Simulation summary

α-lithium nitridovanadate, absolute temperature 600 K by r2SCAN -> κ_lat 3.2 W/(m·K), lattice thermal conductivity without isotope scattering 3.2 W/(m·K), lattice thermal conductivity at a crystallite size of 100 nm 3.0 W/(m·K), lattice component of thermal diffusivity 0.77 mm²/s, CV per unit volume 4.10 MJ/(m³ K), heat-capacity-weighted anharmonic phonon linewidth as a percentage of frequency 7.4